crystal & symmetry & case & theory & remark & result \\
\hline
tetragonal LaPtGa₅ & P4/mmm & - & PET-OMat-S (machine-learned potential) & - & Hill shear modulus 44.92 GPa; modulus of elasticity (Hill average) 111.8 GPa; elastic constant C11 146.8 GPa; elastic constant C12 21.63 GPa; elastic constant C13 46.73 GPa; elastic constant C33 133.9 GPa \\
hexagonal RbPbAs & P6₃mc & - & PET-MAD-S 1.6+D3(BJ) (machine-learned potential) & - & Hill shear modulus 14.07 GPa; modulus of elasticity (Hill average) 35.44 GPa; elastic constant C11 40.80 GPa; elastic constant C12 17.54 GPa; elastic constant C13 16.17 GPa; elastic constant C33 40.07 GPa \\
rhombohedral TlInF₆ & R-3 & constrained to the BiInF₆ lattice & r2SCAN meta-GGA & - & Hill shear modulus 16.39 GPa; modulus of elasticity (Hill average) 32.40 GPa; elastic constant C11 23.17 GPa; elastic constant C12 -9.94 GPa; elastic constant C13 12.97 GPa \\
trigonal Co₈NiPt & P3m1 & - & PET-OMat-S (machine-learned potential) & - & Hill shear modulus 95.22 GPa; modulus of elasticity (Hill average) 242.0 GPa; elastic constant C11 325.8 GPa; elastic constant C12 123.2 GPa; elastic constant C13 89.08 GPa; elastic constant C33 331.1 GPa \\
Ba2VInAl2S8 & P-42m & on the lattice of Sr2VInAl2S8 & PET-OMat-S (machine-learned potential) & - & Hill shear modulus 15.24 GPa; modulus of elasticity (Hill average) 40.92 GPa; elastic constant C11 71.31 GPa; elastic constant C12 24.95 GPa; elastic constant C13 26.07 GPa; elastic constant C33 97.50 GPa \\
orthorhombic LaAlO₃ & Imma & - & DFT (PBEsol) & - & Hill shear modulus 86.19 GPa; modulus of elasticity (Hill average) 225.4 GPa; ν (Hill average) 0.307; longitudinal sound speed in the polycrystalline material 6.862 km s⁻¹; S-wave velocity of the polycrystalline material 3.619 km s⁻¹ \\
tetragonal K₃SiH₇ & P4/mbm & - & SevenNet-l3i5 (machine-learned potential) & - & Hill shear modulus 6.10 GPa; modulus of elasticity (Hill average) 14.40 GPa; elastic constant C11 7.97 GPa; elastic constant C12 3.49 GPa; elastic constant C13 5.72 GPa; elastic constant C33 37.88 GPa \\
monoclinic CaSnBr₄ & C2/m & - & vdW-DF-cx & - & Hill shear modulus 8.05 GPa; modulus of elasticity (Hill average) 20.36 GPa; ν (Hill average) 0.264 \\
Ag2Au6GeSb & C2 & - & PET-OMAD-S (machine-learned potential) & - & Hill shear modulus 13.62 GPa; modulus of elasticity (Hill average) 39.40 GPa; ν (Hill average) 0.447; longitudinal sound speed in the polycrystalline material 3.080 km s⁻¹; S-wave velocity of the polycrystalline material 0.956 km s⁻¹; Debye temperature ΘD from the average sound velocity 124.3 K \\
monoclinic TaCl₃Br & C2/m & - & r²SCAN+D3(BJ) & - & Hill shear modulus 9.15 GPa; modulus of elasticity (Hill average) 23.37 GPa; ν (Hill average) 0.277 \\
monoclinic CsHSb₂MoO₉ & P2₁/c & - & r2SCAN meta-GGA & - & Hill shear modulus 16.77 GPa; modulus of elasticity (Hill average) 43.35 GPa; ν (Hill average) 0.293; longitudinal sound speed in the polycrystalline material 3.564 km s⁻¹; S-wave velocity of the polycrystalline material 1.930 km s⁻¹ \\
Ni3Cu4 & R3m & - & EAM (force field) & - & Hill shear modulus 68.42 GPa; modulus of elasticity (Hill average) 176.4 GPa; elastic constant C11 258.7 GPa; elastic constant C12 95.15 GPa; elastic constant C13 71.39 GPa; elastic constant C33 263.2 GPa \\
Pt2CuZn & Fm-3m & - & PET-OMAD-S (machine-learned potential) & - & Hill shear modulus 36.99 GPa; modulus of elasticity (Hill average) 104.3 GPa; E − E(I4/mmm) 15.58 meV per atom; ν (Hill average) 0.409; longitudinal sound speed in the polycrystalline material 3.889 km s⁻¹; S-wave velocity of the polycrystalline material 1.522 km s⁻¹ \\
tetragonal CeRu₂As₂ & I4/mmm & - & PET-OMat-S (machine-learned potential) & - & Hill shear modulus 53.82 GPa; modulus of elasticity (Hill average) 137.9 GPa; elastic constant C11 201.6 GPa; elastic constant C12 91.52 GPa; elastic constant C13 72.04 GPa; elastic constant C33 117.3 GPa \\
tetragonal AgCd₂AlTe₄ & I-42m & - & PET-MAD-S 1.6+D3(BJ) (machine-learned potential) & - & Hill shear modulus 13.63 GPa; modulus of elasticity (Hill average) 37.07 GPa; elastic constant C11 54.83 GPa; elastic constant C12 38.98 GPa; elastic constant C13 38.67 GPa; elastic constant C33 53.39 GPa \\
Ru2CoPt4Al & P4/mmm & - & PET-OMat-S (machine-learned potential) & not the ground state & Hill shear modulus 100.4 GPa; modulus of elasticity (Hill average) 261.4 GPa; elastic constant C11 309.5 GPa; elastic constant C12 196.6 GPa; elastic constant C13 162.1 GPa; elastic constant C33 325.3 GPa \\
wurtz-stannite Cu₂FeSiSe₄ & - & - & MACE-MPA-0 (machine-learned potential) & not the ground state & Hill shear modulus 21.14 GPa; modulus of elasticity (Hill average) 56.77 GPa; ν (Hill average) 0.343; longitudinal sound speed in the polycrystalline material 4.173 km s⁻¹; S-wave velocity of the polycrystalline material 2.042 km s⁻¹; Debye temperature ΘD from the average sound velocity 245.3 K \\
tetragonal ordered MnAl₀.₅Ga₀.₅ & P4/mmm & - & HISS & doubtful & Hill shear modulus 42.59 GPa; modulus of elasticity (Hill average) 106.9 GPa; elastic constant C11 141.1 GPa; elastic constant C12 44.36 GPa; elastic constant C13 39.21 GPa; elastic constant C33 127.4 GPa \\
tetragonal LuCr₄C₄ & I4/m & - & SevenNet-0 (machine-learned potential) & - & Hill shear modulus 64.83 GPa; modulus of elasticity (Hill average) 172.1 GPa; elastic constant C11 254.8 GPa; elastic constant C12 117.0 GPa; elastic constant C13 126.4 GPa; elastic constant C33 247.1 GPa \\
orthorhombic MgSiSbAs & I2₁2₁2₁ & - & PET-MAD-S 1.6 (machine-learned potential) & - & Hill shear modulus 26.17 GPa; modulus of elasticity (Hill average) 67.29 GPa; ν (Hill average) 0.286; longitudinal sound speed in the polycrystalline material 4.745 km s⁻¹; S-wave velocity of the polycrystalline material 2.598 km s⁻¹; Debye temperature ΘD from the average sound velocity 288.6 K \\
tetragonal ZrAl₂ & I4₁/amd & - & PET-OMat-S (machine-learned potential) & - & Hill shear modulus 72.93 GPa; modulus of elasticity (Hill average) 176.3 GPa; elastic constant C11 174.8 GPa; elastic constant C12 70.21 GPa; elastic constant C13 58.19 GPa; elastic constant C33 185.9 GPa \\
orthorhombic Co₃PtPdNi₇ & Fmmm & - & PET-OMat-S (machine-learned potential) & - & Hill shear modulus 90.31 GPa; modulus of elasticity (Hill average) 232.2 GPa; ν (Hill average) 0.285; longitudinal sound speed in the polycrystalline material 5.337 km s⁻¹; S-wave velocity of the polycrystalline material 2.925 km s⁻¹; Debye temperature ΘD from the average sound velocity 428.2 K \\
Ag7Tl & Fm-3m & - & SevenNet-0 (machine-learned potential) & - & Hill shear modulus 13.09 GPa; modulus of elasticity (Hill average) 37.15 GPa; elastic constant C11 90.26 GPa; elastic constant C12 70.40 GPa; elastic constant C44 15.74 GPa; ν (Hill average) 0.420 \\
SrIrNi & Imma & - & PET-OMat-S (machine-learned potential) & - & Hill shear modulus 52.32 GPa; modulus of elasticity (Hill average) 135.7 GPa; ν (Hill average) 0.297; longitudinal sound speed in the polycrystalline material 4.194 km s⁻¹; S-wave velocity of the polycrystalline material 2.255 km s⁻¹; Debye temperature ΘD from the average sound velocity 284.9 K \\
TaNb3As2Sb2 & Cm & - & PET-MAD-S 1.6 (machine-learned potential) & - & Hill shear modulus 76.37 GPa; modulus of elasticity (Hill average) 194.1 GPa; ν (Hill average) 0.271; longitudinal sound speed in the polycrystalline material 5.159 km s⁻¹; S-wave velocity of the polycrystalline material 2.891 km s⁻¹; Debye temperature ΘD from the average sound velocity 356.7 K \\
W2B3 & Cmcm & on the lattice of Cr2B3 & MACE-MPA-0 (machine-learned potential) & - & Hill shear modulus 387.7 GPa; modulus of elasticity (Hill average) 986.8 GPa; ν (Hill average) 0.273; longitudinal sound speed in the polycrystalline material 8.521 km s⁻¹; S-wave velocity of the polycrystalline material 4.765 km s⁻¹; Debye temperature ΘD from the average sound velocity 796.9 K \\
trigonal LiYbMn₂P₂ & P-3m1 & - & PET-OMat-S (machine-learned potential) & not the ground state & Hill shear modulus 66.60 GPa; modulus of elasticity (Hill average) 162.8 GPa; elastic constant C11 195.4 GPa; elastic constant C12 63.31 GPa; elastic constant C13 33.28 GPa; elastic constant C33 228.1 GPa \\
Pb4SSeTe2 & Fmmm & - & GFN1-xTB (tight binding) & - & Hill shear modulus 47.78 GPa; modulus of elasticity (Hill average) 123.5 GPa; highest zone-center phonon frequency of the computed cell 247.9 cm-1; energy per atom referenced to the Pmmm atomic arrangement -75.42 meV per atom; ν (Hill average) 0.292; longitudinal sound speed in the polycrystalline material 4.226 km s⁻¹ \\
orthorhombic SrCoNiP₂ & F222 & F222 ordered phase & MACE-MPA-0 (machine-learned potential) & - & Hill shear modulus 31.44 GPa; modulus of elasticity (Hill average) 82.19 GPa; highest zone-center phonon frequency of the computed cell 321.6 cm-1; energy per atom referenced to the I-4m2 atomic arrangement -6.800 meV per atom; ν (Hill average) 0.307; longitudinal sound speed in the polycrystalline material 4.649 km s⁻¹ \\
trigonal Pb₂As₂S₃Po₂ & P-3m1 & - & rVV10 & - & Hill shear modulus 22.68 GPa; modulus of elasticity (Hill average) 58.21 GPa; elastic constant C11 86.00 GPa; elastic constant C12 27.95 GPa; elastic constant C13 31.02 GPa; elastic constant C33 57.10 GPa \\
ScTiP2 & P4/mmm & - & PET-OMAD-S (machine-learned potential) & - & Hill shear modulus 67.68 GPa; modulus of elasticity (Hill average) 169.9 GPa; elastic constant C11 201.2 GPa; elastic constant C12 116.4 GPa; elastic constant C13 27.99 GPa; elastic constant C33 293.0 GPa \\
rhombohedral In₃Al₅As₃Sb₅ & R3m & constrained to the Ga₃Al₅As₃Sb₅ lattice & DFT (PBEsol) & - & Hill shear modulus 24.73 GPa; modulus of elasticity (Hill average) 66.60 GPa; elastic constant C11 107.8 GPa; elastic constant C12 57.76 GPa; elastic constant C13 49.06 GPa; elastic constant C33 124.6 GPa \\